Computed values

B11 TiAg (P4/nmm), Pb substituting for Ti, 1 in 16 by r²SCAN+SOC (remark: doubtful: it includes the strain energy of another functional's geometry) => substitution energy 0.79 eV
ordered Cd₀.₇₅Hg₀.₂₅Te (I-42m, No. 121), bismuth atom occupying a tellurium lattice site, 1 in 16 by r2SCAN => substitution energy 1.81 eV
Zn2CdHgSe4 (I-42m) by PBEsol => atomic volume 25.3 Å³ per atom
CaPSe3 (P21/c), (100) surface, 11.3 Å film by vdW-DF2 => E_vac − E_CBM 3.78 eV
Ag-Au-Sn compound Ag₂AuSn (Cmcm, No. 63) by r2SCAN => atomic volume 19.5 Å³ per atom
Ca-Mg-In compound Ca₃MgIn₁₂ (P4/mmm, No. 123) by r2SCAN => cell parameter a 4.714 Å, lattice parameter c 18.27 Å
Co₈N (cobalt nitride) (Fm-3m, No. 225), (111) surface, 12.3 Å film by HSE06 (remark: doubtful: the cells may be in different spin or electronic states, so their differences needn't come from the stated change) => net magnetic moment μ 1.62 Bohr magnetons per atom
Ga₃Al₄P₂As₅ (R3m, No. 160), tin atom occupying an arsenic lattice site (site 1 of 5), 1 in 15 by r²SCAN+rVV10 => calculated maximum gap around the Fermi energy 0.717 eV, calculated gap between the highest occupied and lowest unoccupied levels 0.000 eV
Ca-Hg-Sn compound CaHgSn (P6₃mc, No. 186), (10-10) surface, 12.5 Å film by PBEsol => surface energy γ 1.01 J/m2
tsumgallite (HGaO₂), (010) surface, 4.5 Å film by r²SCAN+D3(BJ) => calculated energy gap 3.46 eV; vs experiment: HGaO2 (α, orthorhombic, Pnma): optical gap = 5.27 eV (direct allowed, sol-gel film on quartz annealed at 300 C, UV-VIS absorption)
ordered BaCd₀.₅Zn₀.₅OS (P3m1, No. 156), (11-20) surface, 10.2 Å film by PBEsol => surface energy γ 0.50 J/m2
Sc₅Si₂Te₂, slab model of the (001) surface, about 11 Å thick (on the ordered crystal's own axes) by HSE06 => calculated energy gap 0.00 eV
Cs₂In₂As₂O (C2/m, No. 12), selenium atom occupying an arsenic lattice site, 1 in 8 by N12 (remark: doubtful: it includes the strain energy of another functional's geometry) => substitution energy -0.46 eV
Ti₄CrAlN₂ (titanium chromium aluminum nitride) (P-6m2, No. 187), (11-20) surface, 7.3 Å film by r2SCAN (remark: doubtful) => net magnetic moment μ 0.18 Bohr magnetons per atom
Ta2WRu9 (P4/mmm), neutral Ta vacancy, 48-atom cell, from the pure elements by optB86b-vdW (remark: doubtful: it includes the strain energy of another functional's geometry) => E_f 4.61 eV
Al₆BAs₇ (R3m, No. 160), neutral vacancy on the arsenic sublattice (site 4 of 7), 56-atom cell by PBEsol (remark: doubtful) => M_tot per cell 0.976 Bohr magnetons